Relaxed structures from a DFT study of TaI adsorbed on Si-terminated TaSi2(10-12) precovered with 15.7 Si per nm²

They can include metastable forms and reference structures, such as a clean host or a free molecule. Learned potentials proposed many of the starting structures, and made any amorphous part.

A slab (ISi84Ta28), relaxed in rev-vdW-DF2 with the first 45 atoms held:
113
Lattice="14.3049 0 0 -4.6427 10.6756 0 0 0 25" pbc="T T F"
Si 10.787 1.638 6
Si 6.519 2.264 6.038
Si -0.298 5.197 6
Si 9.74 5.822 6.038
Si 2.923 8.755 6
Si -1.344 9.381 6.038
Si 13.721 0.529 6.488
Si 2.636 4.087 6.488
Si 5.857 7.646 6.488
Ta 8.317 0.564 6.88
Si 4.068 1.101 6.86
Ta 11.538 4.123 6.88
Si 7.289 4.66 6.86
Ta 0.454 7.681 6.88
Si 10.509 8.218 6.86
Ta 0.257 3.004 7.31
Ta 3.478 6.563 7.31
Ta 6.698 10.121 7.31
Ta 1.67 0.107 7.74
Ta 4.891 3.665 7.74
Ta 8.112 7.224 7.74
Si 9.069 3.049 7.759
Si -2.015 6.607 7.759
Si 1.205 10.166 7.759
Si 12.182 1.921 8.132
Si 1.098 5.48 8.132
Si 4.319 9.038 8.132
Si 6.761 2.045 8.581
Si 2.493 2.671 8.62
Si 9.981 5.604 8.581
Si 5.714 6.229 8.62
Si -1.103 9.162 8.581
Si 8.935 9.788 8.62
Si 9.695 0.936 9.069
Si -1.389 4.494 9.069
Si 1.831 8.053 9.069
Si 0.042 1.508 9.442
Si 3.263 5.067 9.442
Si 6.483 8.625 9.442
Ta 4.291 0.971 9.461
Ta 7.512 4.53 9.461
Ta 10.733 8.088 9.461
Ta 10.536 3.411 9.891
Ta -0.548 6.97 9.891
Ta 2.672 10.528 9.891
Ta 11.94 0.525 10.282
Si 5.042 3.459 10.327
Ta 0.856 4.064 10.294
Si 8.256 7.01 10.334
Ta 4.076 7.628 10.327
Si -2.81 10.586 10.323
Si 8.168 2.295 10.717
Si 11.393 5.854 10.705
Si 0.308 9.412 10.68
Si 2.769 2.465 11.174
Si 12.765 3.064 11.162
Si 5.943 6.02 11.211
Si 1.697 6.643 11.196
Si 9.124 9.54 11.157
Si 4.934 10.188 11.168
Si 8.926 4.896 11.627
Si -2.114 8.46 11.629
Si 5.67 1.327 11.677
Ta 0.301 1.412 12.04
Ta 3.483 4.994 12.018
Si 10.372 1.893 12.133
Si -0.694 5.415 12.094
Ta 6.744 8.523 12.091
Si 2.455 8.998 12.056
Ta 3.261 0.246 12.546
Ta 6.523 3.791 12.454
Ta 9.769 7.337 12.463
Si 12.215 0.309 12.823
Si 1.13 3.82 12.892
Si 4.465 7.568 12.939
Ta 0.094 7.944 12.874
Ta 7.908 0.902 12.961
Ta 11.123 4.457 12.959
Si -3.647 9.712 13.086
Si 4.11 2.827 13.329
Si 7.416 6.241 13.296
Si -2.168 6.8 13.522
Si 8.863 3.298 13.647
Si 0.892 10.343 13.621
Si -1.113 3.109 13.805
Si 1.629 5.974 13.856
Si 5.538 10.411 13.851
Si 1.725 1.588 14.224
Si 4.185 5.725 14.447
Si 3.492 9.343 14.427
Si 13.824 0.544 14.592
Si 6.222 2.476 14.728
Si 9.685 6.131 14.832
Si 7.14 8.205 14.784
Si 6.308 4.815 15.033
Si 9.624 8.74 15.021
Si -2.273 9.639 15.231
Si 10.814 3.198 15.296
Si 1.257 8.411 15.316
Si 4.078 0.643 15.464
Si 8.753 1.73 15.534
Si 3.11 2.937 15.528
Si -1.04 7.614 15.493
Si 11.882 5.429 15.619
Ta 6.61 0.256 15.886
Si -0.524 3.917 16.047
Si 1.701 4.844 16.098
Si 5.172 8.779 16.11
Si 10.611 0.367 16.176
Si 12.599 1.801 16.174
Si 7.744 6.289 16.22
Si 2.971 6.889 16.198
I 6.563 0.119 18.563

A slab (ISi84Ta28), relaxed in rev-vdW-DF2 with the first 45 atoms held:
113
Lattice="14.3049 0 0 -4.6427 10.6756 0 0 0 25" pbc="T T F"
Si 10.787 1.638 6
Si 6.519 2.264 6.038
Si -0.298 5.197 6
Si 9.74 5.822 6.038
Si 2.923 8.755 6
Si -1.344 9.381 6.038
Si 13.721 0.529 6.488
Si 2.636 4.087 6.488
Si 5.857 7.646 6.488
Ta 8.317 0.564 6.88
Si 4.068 1.101 6.86
Ta 11.538 4.123 6.88
Si 7.289 4.66 6.86
Ta 0.454 7.681 6.88
Si 10.509 8.218 6.86
Ta 0.257 3.004 7.31
Ta 3.478 6.563 7.31
Ta 6.698 10.121 7.31
Ta 1.67 0.107 7.74
Ta 4.891 3.665 7.74
Ta 8.112 7.224 7.74
Si 9.069 3.049 7.759
Si -2.015 6.607 7.759
Si 1.205 10.166 7.759
Si 12.182 1.921 8.132
Si 1.098 5.48 8.132
Si 4.319 9.038 8.132
Si 6.761 2.045 8.581
Si 2.493 2.671 8.62
Si 9.981 5.604 8.581
Si 5.714 6.229 8.62
Si -1.103 9.162 8.581
Si 8.935 9.788 8.62
Si 9.695 0.936 9.069
Si -1.389 4.494 9.069
Si 1.831 8.053 9.069
Si 0.042 1.508 9.442
Si 3.263 5.067 9.442
Si 6.483 8.625 9.442
Ta 4.291 0.971 9.461
Ta 7.512 4.53 9.461
Ta 10.733 8.088 9.461
Ta 10.536 3.411 9.891
Ta -0.548 6.97 9.891
Ta 2.672 10.528 9.891
Ta 11.948 0.524 10.325
Si 5.033 3.439 10.316
Ta 0.863 4.08 10.33
Si 8.28 7.04 10.339
Ta 4.076 7.639 10.339
Si -2.82 10.574 10.306
Si 8.159 2.294 10.71
Si 11.4 5.87 10.679
Si 0.309 9.423 10.689
Si 2.755 2.474 11.158
Si 12.771 3.065 11.164
Si 5.925 5.998 11.157
Si 1.71 6.656 11.189
Si 9.157 9.527 11.167
Si 4.919 10.186 11.239
Si 5.681 1.31 11.677
Si 8.876 4.942 11.658
Si -2.156 8.416 11.652
Ta 3.509 4.997 12.021
Ta 6.766 8.496 11.979
Ta 0.291 1.416 12.101
Si 10.358 1.909 12.061
Si -0.7 5.43 12.117
Si 2.464 9.033 12.083
Ta 3.25 0.227 12.427
Ta 6.503 3.766 12.424
Ta 9.723 7.327 12.628
Ta 11.109 4.438 12.812
Si 12.158 0.221 12.916
Ta 0.095 7.973 12.872
Ta 7.917 0.905 12.996
Si 1.177 3.839 12.986
Si 4.523 7.582 12.964
Si -3.642 9.748 13.087
Si 7.33 6.236 13.197
Si 4.091 2.796 13.329
Si 8.856 3.295 13.535
Si -2.162 6.777 13.585
Si 0.845 10.401 13.707
Si -1.145 3.219 13.8
Si 1.729 6.068 13.778
Si 1.864 1.573 14.249
Si 10.223 0.332 14.259
Si 4.351 5.676 14.437
Si 3.801 9.35 14.435
Si 7.615 8.488 14.479
Si 13.901 0.606 14.644
Si 6.224 2.427 14.701
Si 6.518 4.796 15.037
Si -1.844 9.958 15.004
Si 10.822 3.396 15.193
Si 10.535 5.801 15.177
Si 9.98 8.921 15.231
Si 1.405 8.422 15.312
Si -0.893 7.806 15.435
Si 8.246 6.387 15.548
Si 8.841 1.945 15.601
Si 3.303 2.865 15.61
Ta 6.837 0.256 15.882
Si 5.756 9.159 15.925
Si 1.655 4.543 15.992
Si 4.381 0.712 16.129
Si 12.649 2.011 16.144
Si -0.659 4.146 16.099
Si 2.786 6.553 16.067
Si 10.623 0.725 16.74
Si -1.952 6.103 16.76
I 2.892 10.384 18.448

A slab (ISi84Ta28), relaxed in rev-vdW-DF2 with the first 45 atoms held:
113
Lattice="14.3049 0 0 -4.6427 10.6756 0 0 0 25" pbc="T T F"
Si 10.787 1.638 6
Si 6.519 2.264 6.038
Si -0.298 5.197 6
Si 9.74 5.822 6.038
Si 2.923 8.755 6
Si -1.344 9.381 6.038
Si 13.721 0.529 6.488
Si 2.636 4.087 6.488
Si 5.857 7.646 6.488
Ta 8.317 0.564 6.88
Si 4.068 1.101 6.86
Ta 11.538 4.123 6.88
Si 7.289 4.66 6.86
Ta 0.454 7.681 6.88
Si 10.509 8.218 6.86
Ta 0.257 3.004 7.31
Ta 3.478 6.563 7.31
Ta 6.698 10.121 7.31
Ta 1.67 0.107 7.74
Ta 4.891 3.665 7.74
Ta 8.112 7.224 7.74
Si 9.069 3.049 7.759
Si -2.015 6.607 7.759
Si 1.205 10.166 7.759
Si 12.182 1.921 8.132
Si 1.098 5.48 8.132
Si 4.319 9.038 8.132
Si 6.761 2.045 8.581
Si 2.493 2.671 8.62
Si 9.981 5.604 8.581
Si 5.714 6.229 8.62
Si -1.103 9.162 8.581
Si 8.935 9.788 8.62
Si 9.695 0.936 9.069
Si -1.389 4.494 9.069
Si 1.831 8.053 9.069
Si 0.042 1.508 9.442
Si 3.263 5.067 9.442
Si 6.483 8.625 9.442
Ta 4.291 0.971 9.461
Ta 7.512 4.53 9.461
Ta 10.733 8.088 9.461
Ta 10.536 3.411 9.891
Ta -0.548 6.97 9.891
Ta 2.672 10.528 9.891
Ta 11.944 0.528 10.331
Si 5.042 3.445 10.309
Ta 0.872 4.052 10.333
Si 8.269 7.048 10.35
Ta 4.069 7.63 10.337
Si -2.821 10.575 10.318
Si 8.175 2.29 10.698
Si 11.401 5.875 10.665
Si 0.291 9.431 10.69
Si 2.752 2.436 11.159
Si 12.765 3.069 11.211
Si 5.888 5.982 11.19
Si 1.701 6.652 11.206
Si 9.148 9.531 11.19
Si 4.916 10.18 11.226
Si 5.71 1.289 11.605
Si 8.894 4.961 11.636
Si -2.195 8.441 11.671
Ta 0.304 1.379 11.99
Ta 6.749 8.504 12.028
Si 10.382 1.92 12.07
Ta 3.45 4.941 12.142
Si -0.714 5.495 12.1
Si 2.456 9.028 12.058
Ta 6.538 3.757 12.413
Ta 3.267 0.233 12.502
Ta 9.727 7.331 12.626
Ta 11.125 4.483 12.812
Si 12.134 0.267 12.93
Ta 7.913 0.932 12.946
Si 1.005 3.784 12.938
Ta 0.073 8.044 12.879
Si 4.472 7.553 12.95
Si 4.319 2.624 13.169
Si 7.341 6.221 13.195
Si -3.685 9.767 13.159
Si 8.886 3.311 13.467
Si -2.192 6.802 13.586
Si 1.528 6.164 13.779
Si 0.865 10.511 13.823
Si -1.182 3.506 14.062
Si 10.115 0.269 14.2
Si 1.631 1.646 14.2
Si 3.624 9.352 14.366
Si 7.514 8.415 14.592
Si 13.715 0.813 14.689
Si 2.845 3.81 14.677
Si 4.268 5.876 14.691
Si 6.287 2.283 14.81
Si 6.419 4.761 14.959
Si -1.867 9.832 15.012
Si 10.658 3.532 15.195
Si 10.444 5.923 15.217
Si 1.537 8.402 15.246
Si 9.825 9.15 15.318
Si -0.891 7.738 15.429
Ta 3.856 1.435 15.456
Si 8.671 1.957 15.506
Si 8.118 6.303 15.573
Si 5.552 9.134 15.926
Si 1.411 5.122 15.996
Si 12.453 2.22 16.257
Si -0.813 4.421 16.309
Si 0.641 10.272 16.388
Si 2.935 6.865 16.506
Si 10.434 0.72 16.616
Si -2.155 6.325 16.91
I 2.979 2.453 17.84
